Computed values

We ran r2SCAN+rVV10 on the band of the scissor of SbH2 bonded to Ge (one mode per cell) at the reacting site after the step SbH3(g) → SbH2* + H* (at the two atoms of one dimer (bare Ge and bare Ge)) on otherwise H-covered Si(001)-2×1 (2.4 nm² cell) (remark: the product may have lower forms) and found that its ω_harm is 816 cm-1 and its harmonic frequency with H replaced by D is 579 cm-1. We ran rev-vdW-DF2 on the band of the torsion of OH bonded to Si (one mode per cell) at the reacting site after the step O-H* + HfBr4 → O-HfBr3* + HBr on Q³ α-cristobalite SiO2(101) surface (4.9 SiOH nm⁻²) (computational cell 1.6 nm² in area) (remark: such values missed their lab check in r2SCAN+rVV10; the product may have lower forms) and found that its ω_harm is 476 cm-1.